Computed values

Within HSE, a Co-for-Ga substitution (Co(Ga)) in wurtzite gallium nitride (space group P6₃mc, No. 186) (charge 0, spin 2, about Cs symmetry, nucleus: Ga with 4 N at 1.94 to 1.95 Å, 3.18 Å from the atom with the most spin, mean of 2 alike, the lower in isotropic coupling's size of 2 such) (remark: the isotropic part lacks core polarization) is found to have a ⁶⁹Ga isotropic hyperfine coupling of 0.95 MHz and a b(⁶⁹Ga) (axial hf term, A∥ = a + 2b) of 0.79 MHz.
Within PBEsol on HSE06 geometries, interstitial N in β-Ga2O3 (space group C2/m) (charge +2, spin 1/2, about C1 symmetry, nucleus: Ga with 6 O at 1.91 to 2.17 Å, 3.28 Å from the atom with the most spin) (remark: the isotropic part lacks core polarization) is found to have a ⁶⁹Ga isotropic hyperfine coupling of 54.3 MHz and a b(⁶⁹Ga) (axial hf term, A∥ = a + 2b) of 4.04 MHz.
Within PBEsol on HSE06 geometries, a Li-for-Zn substitution (Li(Zn)) in IGZO (space group P2/m, No. 10) (Ga and Zn ordered in rows, charge 0, spin 1/2, about C1 symmetry, nucleus: Ga with 5 O at 1.87 to 2.12 Å, 1.91 Å from the atom with the most spin) (remark: the isotropic part lacks core polarization) is found to have a ⁶⁹Ga isotropic hyperfine coupling of -68.5 MHz and a b(⁶⁹Ga) (axial hf term, A∥ = a + 2b) of -0.90 MHz.